Computed values

ωB97X-D3(BJ) run on transition state of the gas-phase protolysis Rh(MeCp)(chd) + N2H4 → Rh(NH2NH)(chd) + MeCpH, singlet path; MeCpH: 1-methylcyclopentadiene, chd: 1,3-cyclohexadiene finished: r(Rh–C) for the bond being broken = 2.30 Å, Mayer bond index of the breaking Rh···C bond = 0.74, r(H–N) for the bond being broken = 1.58 Å, Mayer bond index of the breaking H···N bond = 0.19, length of the forming Rh–N bond = 2.02 Å, Mayer bond order (MBO) of the Rh–N bond being formed = 0.70